First-principles data

Fe4CoSb4 (space group I4/m, no. 87) by r2SCAN meta-GGA (remark: doubtful: it includes the strain energy of another functional's geometry) -> ΔE_mix vs. I4/m Fe5Sb4 and I4/m Co5Sb4 -19.74 meV per atom